DFT results

| Crystal | Space group | Case | Theory | Remark | Result |
|---|---|---|---|---|---|
| K2PtO2 | I4/mmm | - | r²SCAN+rVV10 | - | bulk modulus 35 GPa |
| Ra2CeO4 | I4/mmm | - | DFT-r2SCAN | - | bulk modulus 92 GPa |
| Hf3Al3C | Fd-3m | - | DFT-r2SCAN | - | G 90 GPa; elastic modulus 224 GPa |
| BaZrSeS2 | P4/mbm | - | r²SCAN+rVV10 | - | formation energy ΔEcp relative to the most competing phases 15 meV atom⁻¹ |
| Ti3Hg2B4 | P-3m1 | - | DFT-r2SCAN | - | Wulff-shape surface energy Σγ_hkl A_hkl/ΣA_hkl 1.56 J/m^2; Wulff area fraction of the main facet family 46 %; ECS flatness 2.13; elongation of the equilibrium crystal shape 1; sphericity of the equilibrium crystal shape 0.84; nanoparticle formation energy (size 5 nm) -0.582 eV/atom |
| NbW2B(107) surface | Pmmn | - | DFT-r2SCAN | - | E_surf 3.46 J/m^2 |
| LaAuI2 | C2/m | (101) surface | r²SCAN+rVV10 | perhaps lowered by a distortion | E_surf 0.27 J/m^2 |
| HfTe2 | P63mc | - | optB86b-vdW | - | formation energy per atom -0.81 eV/atom |